Calculated properties

* solid Co2(C11H28Si4)(CO)6 (C11H28Si4 has SMILES C#C[Si]([Si](C)(C)C)([Si](C)(C)C)[Si](C)(C)C), molecular crystal, space group Pbca, 8 formula units per primitive cell: rev-vdW-DF2 (remark: this method missed its lab check on differences between like compounds; this functional's sublimation energies depend on the pseudopotentials) static sublimation energy (no vibrations) 124.2 kJ/mol, sublimation enthalpy at 298 K (estimated as the static energy minus 2RT) 119.2 kJ/mol, energy to separate the crystal into unrelaxed molecules 129.9 kJ/mol, energy change of a free molecule on relaxing from its shape in the crystal -5.7 kJ/mol
* solid Cr(C13H14)(CO)3 (C13H14 has SMILES C=CCC1C(C)=Cc2ccccc21), molecular crystal, space group P21/c, 4 formula units per primitive cell: PBE0-D4//rev-vdW-DF2 (remark: the same calculation in rev-vdW-DF2 missed its lab check on differences between like compounds) static sublimation energy (no vibrations) 121.3 kJ/mol, sublimation enthalpy at 298 K (estimated as the static energy minus 2RT) 116.3 kJ/mol, D4 dispersion part of the static sublimation energy 110.6 kJ/mol
* solid Fe(C8H18N)2 (C8H18N has SMILES CC(C)(C)[N-]C(C)(C)C), molecular crystal, space group P212121, 4 formula units per primitive cell: PBE0-D4//rev-vdW-DF2 (remark: the same calculation in rev-vdW-DF2 missed its lab check on differences between like compounds) static sublimation energy (no vibrations) 94.6 kJ/mol, sublimation enthalpy at 298 K (estimated as the static energy minus 2RT) 89.6 kJ/mol
* sublimation 1/2 Mg2(C8H11N2)2(tBu)2(s) → MgC12H20N2(g) (C8H11N2 has SMILES CC(C)N=Cc1ccc[n-]1), molecular crystal, space group P-1, 1 formula unit per primitive cell: r2SCAN-D4//rev-vdW-DF2 (remark: the same calculation in rev-vdW-DF2 missed its lab check on differences between like compounds) static sublimation energy (no vibrations) 141.7 kJ/mol, sublimation enthalpy at 298 K 137.5 kJ/mol